Calculated properties

Calculations on Ga₄N₂PAs (Amm2) with r2SCAN yield a R(589 nm) of 25.53 %, a n(589 nm) of 3.013, an Im(ñ) at 589 nm of 0.283, a n(193 nm) of 2.400 and an Im(ñ) at 193 nm of 2.224. With SCAN, we obtain for AgCuAuInBi2 (Pmm2) (1 + 1 superlattice) a R(589 nm) of 69.64 %, a n(589 nm) of 2.086, an Im(ñ) at 589 nm of 4.238, a n(193 nm) of 0.895 and an Im(ñ) at 193 nm of 1.837. Calculations on NiSnSb₂ (P3m1) with PBEsol yield a R(589 nm) of 54.09 %, a n(589 nm) of 2.583, an Im(ñ) at 589 nm of 3.110, a n(193 nm) of 0.883 and an Im(ñ) at 193 nm of 1.919. Calculations on V₅Pd (P4/mmm) with AM05 yield a R(589 nm) of 60.38 %, a n(589 nm) of 3.234, an Im(ñ) at 589 nm of 3.837, a n(193 nm) of 0.931 and an Im(ñ) at 193 nm of 2.401. Calculations on NiPtZn₆ (P4/mmm) (1 + 1 superlattice) with r2SCAN yield a R(589 nm) of 58.52 %, a n(589 nm) of 3.210, an Im(ñ) at 589 nm of 3.638 and an Im(ñ) at 193 nm of 2.064. With SOGGA, we obtain for HfZrRh₂Pd₂Ag₂ (Pmmm) (1 + 1 superlattice) a R(589 nm) of 60.63 %, a n(589 nm) of 5.819, an Im(ñ) at 589 nm of 3.553, a n(193 nm) of 1.209 and an Im(ñ) at 193 nm of 2.016. With MS-PBEl, we obtain for Ti₃Si (Pmmn) a R(589 nm) of 55.00 %, a n(589 nm) of 3.415, an Im(ñ) at 589 nm of 3.296, a n(193 nm) of 1.809 and an Im(ñ) at 193 nm of 2.253. With r2SCAN, we obtain for BaSrZn₂Si₂ (P4mm) a R(589 nm) of 51.18 %, a n(589 nm) of 4.934, an Im(ñ) at 589 nm of 2.284, a n(193 nm) of 0.843 and an Im(ñ) at 193 nm of 1.853. Calculations on TaNbCo₈Cu₂ (P4̄m2) (1 + 1 superlattice) with PBEsol yield a R(589 nm) of 60.41 %, a n(589 nm) of 3.281 and a n(193 nm) of 0.985. Calculations on InGaPSb (P222₁) with PBEsol yield a R(589 nm) of 38.87 %, a n(589 nm) of 4.021, an Im(ñ) at 589 nm of 1.049, a n(193 nm) of 0.891 and an Im(ñ) at 193 nm of 2.355. Calculations on Mg₂SnGeO₆ (Amm2) (2 + 2 superlattice) with evGW0@r2SCAN yield a R(589 nm) of 8.582 %, a n(589 nm) of 1.829, an Im(ñ) at 589 nm of 0.000, a n(193 nm) of 2.077 and an Im(ñ) at 193 nm of 0.209. With r2SCAN, we obtain for Nb₃Si (Pmmn) a R(589 nm) of 60.22 %, a n(589 nm) of 3.700, an Im(ñ) at 589 nm of 3.888, a n(193 nm) of 1.531 and an Im(ñ) at 193 nm of 2.609. Calculations on ordered Zr₀.₅Ti₀.₅Te (P6̄m2) (1 + 1 superlattice) with r2SCAN-L yield a R(589 nm) of 41.56 %, a n(589 nm) of 3.145, an Im(ñ) at 589 nm of 2.085, a n(193 nm) of 1.630 and an Im(ñ) at 193 nm of 2.217. Calculations on Ni₂ZnHgGa₂ (Pmmm) (1 + 1 superlattice) with SCAN+rVV10 yield a R(589 nm) of 37.59 %, a n(589 nm) of 2.091, an Im(ñ) at 589 nm of 1.961, a n(193 nm) of 1.072 and an Im(ñ) at 193 nm of 2.046. With SCAN, we obtain for YbPd2Pt (P4/mmm) a R(589 nm) of 55.16 %, a n(589 nm) of 2.985, an Im(ñ) at 589 nm of 3.279, a n(193 nm) of 1.557 and an Im(ñ) at 193 nm of 2.046. With LDA, we obtain for Ni2PdPtSi2 (P4mm) (1 + 1 superlattice) a R(589 nm) of 52.22 %, a n(589 nm) of 3.076, an Im(ñ) at 589 nm of 3.023, a n(193 nm) of 1.836 and an Im(ñ) at 193 nm of 1.902. With N12-SX, we obtain for Sr2MnZnO2SeS (P3m1) (2 + 2 superlattice) a R(589 nm) of 13.91 %, a n(589 nm) of 2.190, an Im(ñ) at 589 nm of 0.010, a n(193 nm) of 2.604 and an Im(ñ) at 193 nm of 1.006. With r2SCAN, we obtain for NbMnNi₂ (I4/mmm) a R(589 nm) of 56.10 %, a n(589 nm) of 4.393, an Im(ñ) at 589 nm of 3.309, a n(193 nm) of 0.858 and an Im(ñ) at 193 nm of 2.285. With r2SCAN, we obtain for LaCePt₈ (P4/mmm) (1 + 1 superlattice) a R(589 nm) of 59.81 %, an Im(ñ) at 589 nm of 3.828, a n(193 nm) of 1.335 and an Im(ñ) at 193 nm of 2.048. Calculations on sodium niobium oxide (P4mm) with r2SCAN yield a R(589 nm) of 16.02 %, a n(589 nm) of 2.335, an Im(ñ) at 589 nm of 0.000, a n(193 nm) of 1.086 and an Im(ñ) at 193 nm of 1.350. Calculations on Al2SSe2 (I41md) with HSE06+BSE yield a R(589 nm) of 16.39 % and a n(589 nm) of 2.360. With r2SCAN, we obtain for sodium potassium niobate (P4mm) (2 + 2 superlattice) a R(589 nm) of 16.76 %, a n(589 nm) of 2.386, an Im(ñ) at 589 nm of 0.000, a n(193 nm) of 1.018 and an Im(ñ) at 193 nm of 1.132. Experimentally, Na0.5K0.5NbO3 (alloy, Amm2) has a refractive index of 2.247 (film, at 670 nm, in the basal plane, 298 K, waveguide refractometry). With PBEsol, we obtain for BaPdRuSiGe (C222) (2 + 2 superlattice) a R(589 nm) of 46.80 %, a n(589 nm) of 3.001, an Im(ñ) at 589 nm of 2.561, a n(193 nm) of 1.777 and an Im(ñ) at 193 nm of 1.611. Calculations on HfWSi (Pnma) with AM05 yield a R(589 nm) of 52.21 %, a n(589 nm) of 3.890, an Im(ñ) at 589 nm of 2.941, a n(193 nm) of 1.968 and an Im(ñ) at 193 nm of 2.297.